Simulation summary

Q: What does DD-PBE0 on HSE06 geometries give for an oxygen divacancy in Hf1 O4 Zr1 [Pc, No. 7] (polar orthorhombic phase, Hf and Zr in alternate (001) planes, charge -1, spin 1/2, on the O site with 2 Hf and 2 Zr at a mean 2.19 Å and the O site with 2 Hf and 2 Zr at a mean 2.19 Å, about C1 symmetry, nucleus: Zr with 6 O at 2.07 to 2.24 Å, 3.4 Å from the atom with the most spin) (remark: this charge is never the stable one)?
A: The ∫(ρ↑ − ρ↓) dV over the atom's Voronoi cell is 0.064 electrons.

Q: What does r2SCAN+rVV10 give for the reaction CH3* + H* → CH4(g) (recombinative desorption) at two neighbouring rebonded atoms at a step's foot (Si-CH3 and Si-H) on otherwise H-covered Si(001)-2×1 with rebonded SB steps (4.73 nm² cell)?
A: The zero-point energy correction to the activation energy is -0.12 eV.

Task: estimate the LAK on r2SCAN geometries result for an In atom (bonded to 4 O; to 5 O without the defect; 2.46 Å from the defect) at an O vacancy holding one H (charge -1; as H on metal; the missing O was bonded to 3 In and 1 Zn; nearest metals In at 1.7 Å, In at 2.1 Å, In at 2.5 Å, In at 2.7 Å and Zn at 3.7 Å) in amorphous 3:1:2 indium-gallium-zinc oxide (remark: such values missed their lab check, which had only other elements; a learned potential made the glass; it may ionize in a larger cell; metals trap two of the electrons, and in HSE06 such forms are almost never as stable as charge +1).
Answer: ¹¹⁵In NMR quadrupolar coupling parameter C_Q -290 MHz

Task: estimate the transition-state theory on r2SCAN+rVV10 result for the reaction RuO4 → RuO4* (in which the surface's N-Si bond parts) on amorphous Si3N4 functionalized with fluorine at 4.3 atoms/nm² and NH at 4.3 groups/nm² (surface cell area 1.16 nm², p = 10 Pa) (remark: this method missed its lab check on sticking probabilities; its edge-sharing tetrahedra may be unusually reactive; one patch of a glass that a learned potential made; the slab has a lower form; with estimated vibrations).
Answer: log10 of the pre-exponential factor for the reaction from the adsorbed state in s⁻¹ at 250 °C 11.1 and log10 of the first-order rate constant for reaction of the adsorbed species, in s⁻¹, at 250 °C 0.0

Task: estimate the ωB97M-V/SMD//B3LYP-D4 result for the aqueous cleavage of the In-O bond of In(OH)2(H2O)-OSn(OH)3 (a cluster model of an oxide of In, Ga, Zn or Sn, such as IGZO or ITO) by HF (extra explicit waters: 3, etchant: 1 M, path: new group binds to the metal first) (remark: this method missed its lab check; the metal has fewer neighbors than in many solids, so may react far more easily than its film; the metal may hold too few waters; ωB97M-V's barriers on metals are below measured ones; forms with a further bridge, which can be much lower, were left out).
Answer: gas-phase electronic contribution to ΔG‡ at 25 °C 9.3 kJ/mol, continuum solvation contribution to the Gibbs energy of activation at 25 °C 29.7 kJ/mol, ZPE part of the Gibbs barrier (25 °C) 4.2 kJ/mol, thermal enthalpy part of the Gibbs energy barrier at 25 °C -5.8 kJ/mol and activation entropy term −TΔS‡ at 25 °C 12.1 kJ/mol

Q: What does r2SCAN+rVV10 give for initially bare a-HfO2 with 0.8 HBr adsorbed per nm² (in-plane supercell area: 1.20 nm2) (remark: from a provisional projection; one patch of a glass that a learned potential made)?
A: The avg. ICOHP (Hf–O back bonds, intact), before modification, surface Hf binding 1 added Br is -5.54 eV and the ⟨ICOHP⟩ of intact Hf–O backbonds, after modification, surface Hf with 1 added Br is -4.64 eV.

Q: What does r2SCAN+rVV10 give for an isolated slab with 8 metal-atom layers built from bulk ferroelectric Pca21 ZrO2 in the (101) orientation (polar axis along c, 3 HF adsorbed on each surface per 37 Å² cell) (remark: not checked against measurements; it may have no barrier to the lower form; only metastable)?
A: The avg. OH–cation bond length (CN 3, negative polar face) is 2.36 Å, the mean q_Bader of OH bound to 3 cations (P− surface) is -0.69 e, the ⟨d(M–H2O)⟩ for H2O bound to 1 cation on the P− face is 2.31 Å and the mean Bader charge of H2O ligands bound to 1 cation on the face at the negative end of the polarization is 0.04 e.

Task: estimate the ωB97M-V//ωB97X-D3(BJ) result for the gas-phase dissociative electron attachment e⁻ + GeMe3(SiH3) → GeMe3 + SiH3⁻ (remark: not checked against measurements).
Answer: reaction threshold energy from thermochemistry at 0 K 1.71 eV

Q: What does HSE06 hybrid DFT give for Rh at the In position in bixbyite In2O3 (8a site, CN = 6 (O), d_avg = 2.18 Å) (remark: less sure for a partly filled d or f shell; a charge may not be stable; the carriers may be the host's own; the host's gap may be too narrow)?
A: The E(2+/4+) - E_VBM is 0.00 eV and the E_CBM - E(2+/4+) is 2.60 eV.

Task: estimate the HSE06 hybrid DFT result for P at the O position in Mg1 O1 (charge +1, spin 1, about D3d symmetry, nucleus: O with 6 Mg at 2.09 to 2.12 Å, 3.04 Å from the atom with the most spin, mean of 6 alike).
Answer: isotropic hyperfine parameter a for ¹⁷O -1.49 MHz, anisotropic ¹⁷O hyperfine coupling constant b (A∥ = a + 2b) -1.56 MHz, ¹⁷O CQ -0.75 MHz, EFG asymmetry (Vxx − Vyy)/Vzz 0.66, ∫(ρ↑ − ρ↓) dV over the atom's Voronoi cell 0.015 electrons and Np↑ − Np↓ in the atom's PAW sphere 0.013 electrons

Q: What does r2SCAN+rVV10 give for monoclinic HfO2 (P21/c) with 6.25% of its metal sites occupied by Sn and 3.12% of its O sites empty, the vacancies being uncompensated (cell and ions relaxed to zero stress, single Hf30Sn2O62 SQS cell) (remark: not checked against measurements)?
A: The total energy relative to the ferroelectric orthorhombic phase (Pca21) is -26.8 meV per formula unit.

Task: estimate the rev-vdW-DF2 result for the surface reaction CCHCH(O)CHCHC(ads) + O(ads) → CCHCHC(O)CHC(ads) + OH(ads) on Ru(10-15) (remark: not checked against measurements).
Answer: energy change of the surface reaction, each species adsorbed on its own -0.31 eV